formula; space group; theory; ΔEf [eV/atom]
Ca3La; P4/nmm; r2SCAN meta-GGA; 0.01
tetragonal MgCu2GeTe4; I-42m, no. 121; r2SCAN meta-GGA; -0.34
monoclinic BiLa3S6; P21/m, no. 11; r2SCAN meta-GGA; -1.98
orthorhombic Ga2Ca2O5; Pbca, no. 61; HSE06 hybrid DFT; -2.48
orthorhombic BaGeO3; P212121, no. 19; r2SCAN meta-GGA; -2.49
cubic Ga3Lu2La3O12; Ia-3d, no. 230; r2SCAN meta-GGA; -3.21
Hf4SnC3; P63/mmc; r2SCAN meta-GGA; -0.99
hexagonal Al4Ru2Th3; P-6, no. 174; r2SCAN meta-GGA; -0.60
cubic MgPm; Pm-3m, no. 221; r2SCAN meta-GGA; -0.12
tetragonal BeCu8; I4/mmm, no. 139; r2SCAN meta-GGA; 0.00
rhombohedral Ga2AgLi2; R-3m, no. 166; r2SCAN meta-GGA; -0.26
monoclinic Zn2Hg2TeSe3; C2, no. 5; r2SCAN+rVV10; -0.47
orthorhombic La2Ba2O5; Cmce, no. 64; HSE06 hybrid DFT; -3.05
Rh4Pd5; I4/mmm; OFR2; 0.09
tetragonal Ga2Ir2Ca; P4/nmm, no. 129; r2SCAN meta-GGA; -0.66
triclinic Cu3Ag3P2S8; P1, no. 1; r2SCANh; -0.35
cubic Cr2MgSe4; Fd-3m, no. 227; r2SCAN meta-GGA; -1.03
tetragonal TaCrO4; I41md, no. 109; r2SCAN meta-GGA; -2.85
orthorhombic AlIn2N3; Cmc21, no. 36; HSE06 hybrid DFT; -0.44
inverse perovskite SnPr3N; -; r2SCAN+rVV10; -1.11
CaAgVO4; Pnma; r2SCAN meta-GGA; -2.41
cubic Co8Mn3Si5; Pm-3m, no. 221; r2SCAN meta-GGA; -0.48
tetragonal BiGdTe; P4/nmm, no. 129; r2SCAN meta-GGA; -1.19
beta-Al2Ca3N4; -; r2SCAN meta-GGA; -1.34
Al2HfO5; Cmcm; PBE0; -3.26
rhombohedral Sc5Li3Te8; R-3m, no. 166; r2SCAN+rVV10; -1.37
Ag2In2TeSe3; C2; r2SCAN+rVV10; -0.45
orthorhombic Ga2ZnGeN4; Pmn21, no. 31; r2SCAN+rVV10; -0.54
trigonal ordered ZnTe0.5Se0.5; P3m1, no. 156; r2SCAN+rVV10; -0.65
orthorhombic W2Nb; Fmmm, no. 69; r2SCAN meta-GGA; -0.05
rhombohedral Na2N2F; R-3m, no. 166; r2SCAN meta-GGA; -1.26
orthorhombic Ir5V; Cmmm, no. 65; r2SCAN meta-GGA; -0.35